DFT results

- a free-standing (111) film of 6 cation layers cut from polar orthorhombic (Pca21) ZrO2, polar axis c, with 1 × (OH⁻ added on the positive face and H⁺ added on the negative face), doped with 1 Sr for Zr and 1 O vacancy per 46 Å² cell, dopants in the outermost cation layer at the polarization's positive face: PBEsol on r2SCAN+rVV10 geometries (remark: the same calculation in r2SCAN+rVV10 missed its lab check; includes a lasting rearrangement of the host; the doped film is only metastable with the dopants in the middle) Sr segregation energy relative to the central layer of the film, negative for favorable segregation -2.672 eV per Sr
- M-phase (P21/c) Hf0.5Zr0.5O2 (111) film with 6 layers of metal ions and vacuum on both sides, Hf and Zr in alternate planes, bare, doped with 1 Sr for Hf and 1 O vacancy per 49 Å² cell, dopants in the outermost cation layer: one-shot HSE06 on r2SCAN+rVV10 orbitals and geometries (remark: the same calculation in r2SCAN+rVV10 missed its lab check) Sr segregation energy relative to the central layer of the film, negative for favorable segregation -2.111 eV per Sr